When Co3Ni3Ge2Si4 (Pm) (+1.12% shear strain between [100] and [010]) is calculated with BEEF-vdW, the density of states within about 0.4 eV of the Fermi level is 0.525 states/eV per atom. When In2TiTe3 (P21/m, #11) is calculated with TM, the density of states within about 0.4 eV of the Fermi level is 0.556 states/eV per atom. We ran LDA on MnPt3Ni12 (P4/mmm, #123) and found that its density of states within about 0.4 eV of the Fermi level is 1.516 states/eV per atom, its spin polarisation near the Fermi level is -36.20 % and its largest spin moment on one atom is 3.095 μB. When Ag3AsO4 (P-43n, #218) (at 2 GPa) is calculated with PBEsol, the density of states within about 0.4 eV of the Fermi level is 0.314 states/eV per atom. When Zr3Fe8Zn (R3m) (spins ferromagnetic) is calculated with OFR2, the density of states within about 0.4 eV of the Fermi level is 0.745 states/eV per atom, the spin polarisation near the Fermi level is -7.29 % and the largest spin moment on one atom is 1.868 μB. We ran r2SCAN-L on CrWN2 (R3m, #160) (spins up-up-down) and found that its density of states within about 0.4 eV of the Fermi level is 0.434 states/eV per atom, its spin polarisation near the Fermi level is -15.84 % and its largest spin moment on one atom is 2.822 μB. We ran PBEsol on Y9Al3SO2 (P-3m1, #164) (+0.75% uniaxial strain along [0001]) and found that its density of states within about 0.4 eV of the Fermi level is 0.598 states/eV per atom, its energy relative to the unstrained cell is 0.411 meV/atom and its uniaxial stress, positive in tension is 0.756 GPa. We ran r2SCAN+D3(BJ) on Zr2TiPtSe8 (P2/m) (at 2 GPa) and found that its density of states within about 0.4 eV of the Fermi level is 0.179 states/eV per atom.